DFT results

* polar orthorhombic (Pca21) ZrO2, (111) film at +2% biaxial strain, single domain, axis 1 the long one and 3 along the polarization as counted from fluorite: r²SCAN+rVV10 (remark: not checked against measurements) piezoelectric constant d33,f of a clamped film (along its normal) -1.13 pm/V
* polar orthorhombic (Pca21) Hf₀.₅Zr₀.₅O₂ with Y on 6.25% of the cation sites and compensating vacancies on 1.56% of the O sites, biaxially strained (-1%) (001) film, one Hf₁₅Zr₁₅Y₂O₆₃ special quasi-random supercell, monodomain state, direction 1 the long axis and direction 3 the polar axis, with P measured from fluorite: DFT (PBEsol) (remark: not checked against measurements) piezoelectric constant d33,f of a clamped film (along its normal) -2.80 pm/V
* In-doped wurtzite GaN with In on 8.33% of cation sites, (0001)-oriented film at -3% biaxial strain, single Ga₄₄In₄N₄₈ special quasirandom structure, monodomain: r²SCAN+rVV10 (remark: this method missed its lab check) piezoelectric constant d33,f of a clamped film (along its normal) 1.17 pm/V
* polar orthorhombic (Pca21) ZrO2 with Ti on 12.5% of the cation sites, (111) film at +2% biaxial strain, one quasi-random Zr28Ti4O64 cell, single domain, axis 1 the long one and 3 along the polarization as counted from fluorite: DFT-LDA (remark: not checked against measurements) piezoelectric constant d33,f of a clamped film (along its normal) -1.72 pm/V
* wurtzite GaN with Sc on 8.33% of the cation sites, (0001) film at -1% biaxial strain, one quasi-random Ga44Sc4N48 cell, single domain: DFT (PBEsol) (remark: the same calculation in r2SCAN+rVV10 missed its lab check) piezoelectric constant d33,f of a clamped film (along its normal) 2.18 pm/V
* Zn-Hf co-doped wurtzite AlN with 8.33% Zn and 8.33% Hf on the cation sites, (0001)-oriented film at +2% biaxial strain, single Al₄₀Zn₄Hf₄N₄₈ special quasirandom structure, monodomain: DFT-LDA (remark: the same calculation in r2SCAN+rVV10 missed its lab check) piezoelectric constant d33,f of a clamped film (along its normal) 9.68 pm/V
* wurtzite AlN with Gd on 33.3% of the cation sites, (0001) film at -3% biaxial strain, one quasi-random Al32Gd16N48 cell, single domain: DFT (PBEsol) (remark: the same calculation in r2SCAN+rVV10 missed its lab check) piezoelectric constant d33,f of a clamped film (along its normal) 3.99 pm/V
* Ca-Zr co-doped wurtzite AlN with 16.7% Ca and 16.7% Zr on the cation sites, (0001)-oriented film at -1% biaxial strain, single Al₃₂Ca₈Zr₈N₄₈ special quasirandom structure, monodomain: DFT (r2SCAN) (remark: the same calculation in r2SCAN+rVV10 missed its lab check) piezoelectric constant d33,f of a clamped film (along its normal) 6.23 pm/V